Calculated properties

| compound | case | theory | remark | average reaction energy per molecule [eV] | reaction energy for returning the most weakly bound molecule to the layer [eV] |
|---|---|---|---|---|---|
| clean (110) surface of molybdenum | full inhibitor layer of ethanethiol (bound by EtSH → C2H5S* + ½ H2), 5.9 molecules per nm² in a 1.54 nm² surface cell | optB88-vdW//r²SCAN+rVV10 | r2SCAN+rVV10 missed its lab check on layers' densities and losses | -2.40 | -2.00 |